According to HSE06, polar orthorhombic (Pca21) Hf0.5Zr0.5O2 with Ca on 6.25% of the cation sites and Nb on 12.5% of the cation sites (stress-free, one quasi-random Hf13Zr13Nb4Ca2O64 cell) has a mean static permittivity (at fixed strain) of 26.3, a static permittivity along the long axis a (at fixed strain) of 21.9, a static permittivity along b (at fixed strain) of 29.2 and a static permittivity along the polar axis c (at fixed strain) of 27.8.

According to r2SCAN with HSE06 band edges, Zr-site Rh (Rh_Zr) in m-zirconium oxide (remark: such peaks were too low in GaN) has an emission peak if radiative (electron capture at charge 0) of 2.48 eV.

At the r2SCAN level, an O atom (bonded to 2 In and 1 Ga; 2.68 Å from the defect) at interstitial H (charge -1; as H on metal; nearest metals Zn at 1.7 Å, In at 1.8 Å, Zn at 2.9 Å, In at 3.2 Å and Ga at 3.3 Å) in underdense amorphous InGaZnO₄ of density 4.75 g/cm³ (remark: such values missed their lab check; a learned potential made the glass; usually not the lowest form at this charge) shows a quadrupole coupling C_Q of ¹⁷O of 5.38 MHz and a field-gradient asymmetry η of 0.25.

At the ωB97M-V//ωB97X-D3(BJ) level, gaseous TaCl4(NCMe) (name: (acetonitrile)tetrachlorotantalum) (remark: not checked against measurements) shows an adiabatic ionization energy of 6.56 eV.

According to harmonic transition-state theory on optB88-vdW//rev-vdW-DF2, Mo(OH)(a) → MoO(a) + H(a) on the Mo(111) facet (remark: the same calculation in rev-vdW-DF2 missed its lab check on barriers) has a log10 of the forward rate constant in s⁻¹ (200 °C) of 3.4, a log10 of the forward rate constant in s⁻¹ (300 °C) of 5.1, a log10 of the forward rate constant in s⁻¹ (400 °C) of 6.3 and a log10 of the backward rate constant in s⁻¹ (300 °C, per site at unit coverages) of -0.2.

According to r2SCAN, interstitial Mg (Mgᵢ) in B3 aluminium arsenide has a distance from the Mg atom to its nearest neighbour, As (charge +2) of 2.50 Å.

At the r2SCAN with semicore states level, an O atom (bonded to 3 In at 2.01 to 2.14 Å) in amorphous In-Zn mixed oxide with a molar In-to-Zn ratio of 2:1 (defect-free quenched configuration #2) (remark: such values missed their lab check; a learned potential made the glass) shows a quadrupole coupling C_Q of ¹⁷O of 5.31 MHz.

According to r2SCAN, an O atom (bonded to 1 In and 3 Zn; 3.12 Å from the defect) at an O vacancy holding one H (charge +1; as H on metal; the missing O was bonded to 4 Zn; nearest metals Zn at 1.8 Å, Zn at 1.8 Å, Zn at 2.4 Å, Zn at 2.9 Å and Zn at 3.1 Å) in amorphous In-Zn mixed oxide with a molar In-to-Zn ratio of 1:5 (remark: such values missed their lab check; a learned potential made the glass) has a quadrupole coupling C_Q of ¹⁷O of 1.26 MHz and a field-gradient asymmetry η of 0.87.

According to optB88-vdW//rev-vdW-DF2, CH₂CC on Ru(101̄1) (remark: the same calculation in rev-vdW-DF2 missed its lab check) has a formation energy (against CH4(g) and H2(g)) of 2.54 eV.

According to RPA on r2SCAN's orbitals, an extra Na atom in amorphous WO3 (charge +1, mean over cells) (remark: not checked against measurements; a learned potential made the glass; from 1 of 2 cells) has a change from r2SCAN in the barrier to migrate 10 Å from its lowest site of -0.03 eV.

According to r2SCAN, an extra Al atom in porous organosilicate dielectric (SiCOH) with 2 CH3 : 3 Si (charge state q = 0, arithmetic mean over cells) (remark: not checked against measurements; the glass is a bond-switching model; a lower path may be missing) has a barrier to migrate 10 Å from its lowest site of 2.49 eV.

At the r2SCAN level, a Ga atom (bonded to 6 O; to 5 O without the defect; 1.68 Å from the defect) at an O vacancy (charge +2; the missing O was bonded to 3 Ga; nearest metals Ga at 1.7 Å, Ga at 2.0 Å, Ga at 2.0 Å, Ga at 3.0 Å and Ga at 3.5 Å) in a-Ga₂O₃ (remark: such values missed their lab check; a learned potential made the glass; includes a lasting rearrangement of the glass) shows a quadrupole coupling C_Q of ⁷¹Ga of -25.8 MHz and a field-gradient asymmetry η of 0.69.

At the r2SCAN+rVV10 level, Ruddlesden-Popper Sr2TiO4 with 2 Al for Ti and 1 O vacancy in 4 formula units (lowest arrangement found, stress-free, space group Cmmm, the ideal Ruddlesden-Popper cell's axes a ≤ b) (remark: this method missed its lab check) shows a soft-mode frequency along a of 153 cm-1, a soft-mode frequency along b of 151 cm-1, a soft-mode frequency along c of 242 cm-1, a soft-mode share of the ionic permittivity along a of 0.57, a soft-mode share of the ionic permittivity along b of 0.61 and a soft-mode share of the ionic permittivity along c of 0.49.

At the r2SCAN-D4//ωB97X-D3(BJ) level, gaseous c-C3H6 (name: cyclopropane) (remark: this method's mean absolute error is over its lab check's limit) shows a vertical ionization energy of 10.67 eV.

According to HSE06 on r2SCAN geometries, an In atom (bonded to 6 O at 2.11 to 2.27 Å) in amorphous indium gallium zinc oxide with an atomic ratio of In:Ga:Zn = 1:1:4 (defect-free quenched configuration #4) (remark: such values missed their lab check, which had only other elements; a learned potential made the glass) has a quadrupole coupling C_Q of ¹¹⁵In of 118 MHz.

According to r2SCAN, fluorine incorporated in place of oxygen in an amorphous In-Ga-O network (In-to-Ga ratio of 1 to 1) (on O site, pre-defect bond distances 2.02 Å to Ga and 2.09/2.17/2.33 Å to In, E_C − E_F = 0, w.r.t. ½F₂ and ½O₂) (remark: a learned potential made the glass; not checked against measurements; one site in one model; the ion has left its site, so it's more like an interstitial near a neutral vacancy) has a formation energy (charge -1) of 0.15 eV.

According to transition-state theory on rev-vdW-DF2//r2SCAN+rVV10, the reaction O-H* + Ti(OiPr)4 → O-Ti(OiPr)3* + iPrOH (first ligand exchange) on OH-terminated α-Al₂O₃(0001) with a bridging-OH coverage of 15.3 per nm² (1.37 nm² supercell) (remark: r2SCAN+rVV10 missed its lab check on barriers) has a log10 of the rate constant of crossing the barrier in s⁻¹ (from the adsorbed state, 100 °C) of 1.5, a log10 of the rate constant of crossing the barrier in s⁻¹ (from the adsorbed state, 200 °C) of 3.9, a log10 of the rate constant of crossing the barrier in s⁻¹ (from the adsorbed state, 300 °C) of 5.4 and a log10 of the rate constant of crossing the barrier in s⁻¹ (from the adsorbed state, 400 °C) of 6.5.

According to transition-state theory on rev-vdW-DF2//r2SCAN+rVV10, the reaction O-H* + Mo(NtBu)2(NMe2)2 → O-Mo(NtBu)(NHtBu)(NMe2)2* (Mo(NtBu)2(NMe2)2 = bis(tert-butylimido)bis(dimethylamido)molybdenum) on Cu2O(100) with 5.6 bridging OH per nm² (a model of copper's native oxide) (1.43 nm² cell, gas at 10 Pa) (remark: this method missed its lab check on sticking probabilities; a higher saddle may lie on the way; an unconfirmed saddle; from a constrained structure, not a true saddle; the product can fall back, so it assumes a further step that takes 1 s; with estimated vibrations) has a log10 of the net rate per site in s⁻¹, ignoring competing reactions (150 °C) of -5.0, a log10 of the net rate per site in s⁻¹, ignoring competing reactions (250 °C) of -7.7, a log10 of the net rate per site in s⁻¹, ignoring competing reactions (350 °C) of -9.5 and a log10 of the net rate per site in s⁻¹, ignoring competing reactions (450 °C) of -10.9.

At the HSE06 level, interstitial F in amorphous In-Ga oxide (In:Ga = 2:1) (at a site where it rests at charge -1 as a fluoride ion, with F bonded to Ga at 1.98 Å, In at 2.25 Å, Fermi level at the conduction band minimum, against ½F2) (remark: a learned potential made the glass; not checked against measurements; one site in one model; includes a lasting rearrangement of the glass) shows a formation energy (charge -1) of -2.29 eV.

According to HSE06 (relaxed in HSE06), a single N-for-O substitution in an amorphous oxide with cation composition In:Ga:Zn = 4:1:1 (E_F = CBM, chemical-potential references ½N₂, ½O₂) (remark: a learned potential made the glass; not checked against measurements, and a related check on crystals missed) has a standard deviation over sites of the formation energy (charge 0) of 0.20 eV and a standard deviation over sites of the formation energy (charge -1) of 0.24 eV.

At the RPBE//rev-vdW-DF2 level, CH₃C(CH₂)NC(CH₃)NC(CH₃)CH₃* ⟶ CH₃C(CH₂)NC(CH₃)NC(CH₂)CH₃* + H* at the Ni-terminated (100) facet of δ-phase Ni₂Si (lattice constants b < a < c) (remark: not checked against measurements) shows a reaction energy (each species adsorbed separately) of -0.19 eV.

According to r2SCAN, a Zn atom (neighbours O at 1.90, 1.93 and 2.11 Å; H at 1.55 Å; nearest metal Zn at 2.55 Å; 1.55 Å from the defect) at an O vacancy holding one H (charge -1; as H on metal; the missing O was bonded to 1 In and 3 Zn; nearest metals Zn at 1.5 Å, Zn at 2.0 Å, Zn at 2.1 Å, In at 2.1 Å and In at 3.5 Å) in amorphous In-Zn oxide (In:Zn = 1:3) (remark: not checked against measurements; a learned potential made the glass; it may ionize in a larger cell; metals trap two of the electrons, and in HSE06 such forms are almost never as stable as charge +1; without the cell's charged background, about 0.2 eV higher per unit of positive charge; with the core hole its sign may differ) has an initial-state Zn 1s binding-energy shift (relative to its element's mean in the defect-free film) of 0.88 eV and an initial-state Zn 1s binding-energy shift (relative to the same atom without the defect) of 0.86 eV.

According to LC-ωPBE-D3(BJ)/SMD//B3LYP-D4, Ge(OH)₂F-OSiH₃ + H2O (aqueous Ge–O cleavage, SiGe oxide cluster model) (microsolvated by 3 additional waters, in pure water, associative channel) (remark: this method missed its lab check) has a Gibbs energy of the reactant complex relative to the separated reactants (25 °C) of 11.6 kJ/mol, a Gibbs energy of the first transition state relative to the separated reactants (Ge-O forms, 25 °C) of 21.8 kJ/mol, a Gibbs energy of the first intermediate relative to the separated reactants (adduct, 25 °C) of -0.3 kJ/mol, a Gibbs energy of the second intermediate relative to the separated reactants (adduct, 25 °C) of 18.5 kJ/mol, a Gibbs energy of the third intermediate relative to the separated reactants (adduct, 25 °C) of 19.1 kJ/mol and a Gibbs energy of the fourth transition state relative to the separated reactants (Ge-O breaks, 25 °C) of 29.6 kJ/mol.

At the DLPNO-CCSD(T)/CBS//B3LYP-D4 plus ωB97M-V/SMD solvation level, Ga–As bond cleavage in Ga(OH)₂(H₂O)-AsH₂ (a cluster model of GaAs) by HCl in aqueous solution (adduct-free direct pathway, 1 M etchant as a preformed complex, 3 added explicit waters) (remark: this method missed its lab check; a lower path may exist; the metal has fewer neighbors than in many solids, so may react far more easily than its film; the metal may hold too few waters; ωB97M-V's barriers on metals are below measured ones) shows a Gibbs energy barrier at 25 °C (largest rise from the reactants or any minimum reached first, even off the path) of 89.4 kJ/mol and a log10 of the Eyring rate per bond in s⁻¹ (25 °C, 1 mol/L of preassociated etchant) of -2.9.